First-principles data

P substituting for Ru at the Σ3 (112)[1-10] symmetric tilt grain boundary in RuAl with the CsCl structure (one solute per 0.87 nm² of GB, occupying the Ru site that is most compressed) was studied in r²SCAN (remark: not checked against measurements; the host has moments that may be an artifact), where its ΔE_seg from a substitutional site in bulk RuAl (negative = attractive) equals 0.42 eV. Within r²SCAN, W substituting for Ru at the coincidence interface of RuAl(110) with Ta-terminated WC-type TaN(0001) (substituting for Ru 3.4 Å from the interface plane, one solute atom per 1.51 nm², matched at 6:10 surface cells, rotated by 24.7°, TaN strained by 1.6% and -0.5%) (remark: not checked against measurements; an idealized interface, with no sites tried inside the TaN) is found to have a ΔE_seg from a substitutional site in bulk RuAl (negative = attractive) of 0.12 eV. Within r²SCAN, the Mn_Al substitutional defect at the coincidence interface between RuAl(110) and O-terminated SiO2(0001) (α-quartz) (substituting for Al 0.6 Å from the interface plane, one solute atom per 1.26 nm², matched at 10:6 surface cells, rotated by 0°, SiO2 strained by 1.1% and -1%) (remark: not checked against measurements; an idealized interface, with no sites tried inside the SiO2; the partner has distorted; the host has moments that may be an artifact; the interface was relaxed in a higher electronic state) is found to have a ΔE_seg from a substitutional site in bulk RuAl (negative = attractive) of -0.20 eV.